compound, symmetry, system, functional, remark, result
SrSeO3, P21/m, mobile holes (h⁺), r2SCAN+SOC, -, thermoelectric power (TEP) at 300 K with doping of 1e+18 per cubic centimetre 672 μV K⁻¹; thermoelectric power (TEP) at 300 K with doping of 1e+19 per cubic centimetre 474 μV K⁻¹; thermoelectric power (TEP) at 300 K with doping of 1e+20 per cubic centimetre 279 μV K⁻¹; thermoelectric power (TEP) at 300 K with doping of 1e+21 per cubic centimetre 106 μV K⁻¹
ordered Sr0.25Ca0.75S, Cmmm, mobile holes (h⁺), r2SCAN+SOC, -, thermoelectric power (TEP) at 300 K with doping of 1e+18 per cubic centimetre 531 μV K⁻¹; thermoelectric power (TEP) at 300 K with doping of 1e+19 per cubic centimetre 336 μV K⁻¹; thermoelectric power (TEP) at 300 K with doping of 1e+20 per cubic centimetre 163 μV K⁻¹; thermoelectric power (TEP) at 300 K with doping of 1e+21 per cubic centimetre 60 μV K⁻¹
CaZn5, P6/mmm, -, r2SCAN, -, % change in a per 1% change in cell volume 0.38; per cent change in c-axis length for a unit-cell volume change of 1 per cent 0.25
Bi2Ir2O7, Fd-3m, Bi 4f7/2 core level, HSE06, -, Fermi-level-referenced binding energy (BE) 156.45 eV
NaTaN2, R-3m, mobile holes (h⁺), HSE06+SOC, -, maximum S²σ/τ at 300 K 16 ×10¹⁰ W/(m K² s); maximum S²σ/τ at 600 K 50 ×10¹⁰ W/(m K² s); maximum S²σ/τ at 900 K 86 ×10¹⁰ W/(m K² s)
Sr2PdTiO6, I4/m, mobile holes (h⁺), HSE06+SOC, -, thermoelectric power (TEP) at 600 K with doping of 1e+18 per cubic centimetre 854 μV K⁻¹; thermoelectric power (TEP) at 600 K with doping of 1e+19 per cubic centimetre 656 μV K⁻¹; thermoelectric power (TEP) at 600 K with doping of 1e+20 per cubic centimetre 458 μV K⁻¹; thermoelectric power (TEP) at 600 K with doping of 1e+21 per cubic centimetre 265 μV K⁻¹
CdCN3H6I3, Cc, conduction-band electrons, HSE06+SOC, -, "max. power factor/τ (Seebeck magnitude ≥ 100 μV/K, T = 300 K) 2.7 ×10¹⁰ W/(m K² s); max. power factor/τ (Seebeck magnitude ≥ 100 μV/K, T = 600 K) 7.9 ×10¹⁰ W/(m K² s); max. power factor/τ (Seebeck magnitude ≥ 100 μV/K, T = 900 K) 20 ×10¹⁰ W/(m K² s)"
RbGdTe4, P4/nbm, -, r2SCAN+rVV10 and PBEsol, -, maximum polar LO phonon wavenumber 169 cm^-1
A7 P, R-3m, at 300 K, r2SCAN+rVV10, -, median free path ℓ of the phonons that carry heat 28 nm; median group velocity of heat-carrying phonons 3.5 km/s; median τ of heat-carrying phonons 7.0 ps
MgMn3O7, R-3, -, r2SCAN+U, -, mean Mg on-site force constant 173 N/m; mean Mn on-site force constant 484 N/m; mean O on-site force constant 252 N/m
Ca4MgSe5, R-3m, -, r2SCAN+rVV10, -, 1D u_rms(Ca) at 0 K 0.051 Å; 1D u_rms(Mg) at 0 K 0.065 Å; 1D u_rms(Se) at 0 K 0.043 Å
SnMoO2, P2/c, at 300 K, r2SCAN+U+rVV10, -, frequency ω at which the normalized cumulative κL of 100 nm grains reaches 50% 94 cm^-1; frequency ω at which the normalized cumulative κL of 100 nm grains reaches 90% 244 cm^-1
Zn4MnTe5, Cm, -, r2SCAN+rVV10 and PBEsol+U, -, elastic modulus c46 5.8 GPa
BaLu2Te4, Pnma, at 600 K, r2SCAN+rVV10, -, percentage ratio of third-order to harmonic forces under classical thermal sampling 27; percentage contribution of four-phonon processes to the scattering of heat-carrying phonons 10; percentage of κ_lat carried by phonon coherences 20
AgZn2GaO4, I-42m, -, r2SCAN, -, elastic modulus c11 174 GPa; elastic modulus c12 137 GPa; elastic modulus c13 124 GPa; elastic modulus c33 137 GPa; elastic modulus c44 33.5 GPa; elastic modulus c66 53.0 GPa
Ag2CdSiTe2Se2, Fmm2, -, r2SCAN+rVV10, -, E_above_hull 70 meV atom⁻¹; cohesive energy of the solid 3.14 eV atom⁻¹; crystal density 5.69 g/cc; formation energy with SOC -0.273 eV atom⁻¹
MgIn4SnS8, R3m, at 300 K, r2SCAN, -, frequency ω at which the normalized cumulative κL of 100 nm grains reaches 50% 37 cm^-1; frequency ω at which the normalized cumulative κL of 100 nm grains reaches 90% 98 cm^-1
TlHoS2, R-3m, mobile holes (h⁺), r2SCAN+SOC, -, thermoelectric power (TEP) at 600 K with doping of 1e+18 per cubic centimetre 468 μV K⁻¹; thermoelectric power (TEP) at 600 K with doping of 1e+19 per cubic centimetre 274 μV K⁻¹; thermoelectric power (TEP) at 600 K with doping of 1e+20 per cubic centimetre 110 μV K⁻¹
M'-type ErTaO4, -, -, r2SCAN, -, "Er a-axis RMS displacement at 298 K 0.060 Å; Er rms displacement from equilibrium along b, ⟨u_b²⟩^(1/2), at 298 K 0.063 Å; 298 K rms displacement ⟨u_c²⟩^(1/2) of erbium atoms 0.061 Å; Ta a-axis RMS displacement at 298 K 0.055 Å; Ta rms displacement from equilibrium along b, ⟨u_b²⟩^(1/2), at 298 K 0.058 Å; 298 K rms displacement ⟨u_c²⟩^(1/2) of tantalum atoms 0.052 Å"
ordered InAs0.25P0.75, Amm2, -, r2SCAN+rVV10 and r2SCAN, -, elastic modulus c44 43.6 GPa; elastic modulus c55 43.5 GPa; elastic modulus c66 20.8 GPa
Rb3Au7, Cmmm, -, r2SCAN+SOC, "The undoped crystal's own electrons and holes change the coefficient by 10 μV/K or more up to 10²¹ per cm³ at 300 K, up to 10²¹ at 600 K and up to 10²¹ at 900 K, and the second set's often at heavier doping and lower temperature too. Those values, of which some even have their sign reversed, hang on the overlap, and on giving electrons and holes the same relaxation time. r2SCAN can close a real gap. HSE06 gives these bands no gap", "σ/τ (undoped, 300 K) 190 ×10¹⁸ per Ω m s; σ/τ (undoped, 600 K) 190 ×10¹⁸ per Ω m s; σ/τ (undoped, 900 K) 190 ×10¹⁸ per Ω m s"
PdAuBi2, P-3m1, -, PBEsol+SOC, -, "vF,rms 0.81 ×10⁶ m/s; ω_log 7.4 meV; Allen–Dynes root-mean-square phonon frequency ω2 9.0 meV; λ⟨(ħω)²⟩ 39 meV²; median phonon energy weighted by α²F(ω)/ω 7.7 meV; energy of the highest-frequency phonon mode 22 meV"
beta-Ag2Te, -, mobile holes (h⁺), r2SCAN+SOC, "The undoped crystal's own electrons and holes change the coefficient by 10 μV/K or more up to 10²⁰ per cm³ at 300 K, up to 10²⁰ at 600 K and up to 10²⁰ at 900 K, and the second set's often at heavier doping and lower temperature too. Those values hang on the overlap, and on giving electrons and holes the same relaxation time. r2SCAN can close a real gap. HSE06 gives these bands a gap of 0.03 eV", thermoelectric power (TEP) at 600 K with doping of 1e+18 per cubic centimetre 6 μV K⁻¹; thermoelectric power (TEP) at 600 K with doping of 1e+19 per cubic centimetre 25 μV K⁻¹; thermoelectric power (TEP) at 600 K with doping of 1e+20 per cubic centimetre 142 μV K⁻¹; thermoelectric power (TEP) at 600 K with doping of 1e+21 per cubic centimetre 104 μV K⁻¹
ordered Mg0.75Cd0.25Se, P-43m, -, r2SCAN+rVV10, -, dω/dP of the highest-frequency phonon 7.2 cm-1/GPa; Grüneisen parameter of the highest-frequency mode 1.22; minimum mode Grüneisen parameter for frequencies at or above 50 cm-1 -2.3; K 51 GPa
Mg3SeS2, Immm, mobile holes (h⁺), r2SCAN+SOC, -, thermoelectric power (TEP) at 600 K with doping of 1e+18 per cubic centimetre 664 μV K⁻¹; thermoelectric power (TEP) at 600 K with doping of 1e+19 per cubic centimetre 466 μV K⁻¹; thermoelectric power (TEP) at 600 K with doping of 1e+20 per cubic centimetre 270 μV K⁻¹; thermoelectric power (TEP) at 600 K with doping of 1e+21 per cubic centimetre 108 μV K⁻¹
LiTaO2, P63/mmc, -, r2SCAN, -, average linear thermal expansivity at T = 300 K 11.1 ppm/K; direction-averaged linear thermal expansivity at 300 K from a full quasi-harmonic calculation 11.8 ppm/K; Grüneisen parameter γ at 300 K 1.61; thermal pressure coefficient at 300 K 5.3 MPa/K; relative volume increase due to zero-point motion 1.03 % of volume; V(300 K) 9.63 Å³ per atom
Mn2CrO4, C2/c, at 600 K, r2SCAN+U, -, "κL along a in a single 100 nm grain 5.6 W m⁻¹ K⁻¹; single-grain lattice thermal conductivity κl (b axis, 100 nm grain) 5.9 W m⁻¹ K⁻¹; κL ∥ c (within one 100 nm grain) 5.8 W m⁻¹ K⁻¹"
double perovskite Sr2TbRuO6, -, at 600 K, r2SCAN, -, lattice thermal conductivity 1.8 W m⁻¹ K⁻¹; phonon thermal conductivity of the isotopically pure crystal 1.8 W m⁻¹ K⁻¹; κ_lat (grain size 100 nm) 1.6 W m⁻¹ K⁻¹; lattice thermal diffusivity 0.62 mm²/s; isochoric heat capacity Cv 2.84 MJ/(m³ K); heat-capacity-weighted anharmonic phonon linewidth as a percentage of frequency 6.5
Ta3O7F, Cmmm, -, r2SCAN, -, ΔEf -3.16 eV atom⁻¹
Mg2NiO3, P-3m1, at 600 K, r2SCAN+U, -, median free path ℓ of the phonons that carry heat 11 nm; median group velocity of heat-carrying phonons 4.6 km/s; median τ of heat-carrying phonons 2.5 ps
BiInO2, P63/mmc, -, r2SCAN, "has imaginary modes; may be too low, without LO-TO splitting", frequency of the highest phonon mode 531 cm^-1
NaCl-type ScP, -, mobile holes (h⁺), r2SCAN+SOC, "The undoped crystal's own electrons and holes change the coefficient by 10 μV/K or more up to 10²¹ per cm³ at 300 K, up to 10²¹ at 600 K and up to 10²¹ at 900 K, and the second set's often at heavier doping and lower temperature too. Those values, of which some even have their sign reversed, hang on the overlap, and on giving electrons and holes the same relaxation time. r2SCAN can close a real gap. HSE06 gives these bands no gap", maximum S²σ/τ at 900 K 0.0080 ×10¹⁰ W/(m K² s)